t-phase (P42/nmc) ZrO2 with Y and Gd dopants on 3.12% and 3.12% of the cation sites and compensating vacancies on 1.56% of the O sublattice, relaxed lattice parameters and positions (zero stress), one Zr30YGdO63 SQS, no configurational averaging; r2SCAN+rVV10 (remark: this method missed its lab check); mean static k value at fixed strain 41.3; lowest principal static dielectric constant at constant strain 20.9; intermediate principal static dielectric constant at constant strain 51.1; greatest principal value of the static relative permittivity tensor at zero strain change 51.8